Computed values

compound & space group & theory & result \\
\hline
ZnAlAsS & R3m & HSE & calculated least direct gap 2.27 eV; calculated band gap with spin-orbit coupling 2.17 eV \\
hexagonal YInO$_{3}$ & P6$_{3}$cm & HSE & calculated least direct gap 3.90 eV \\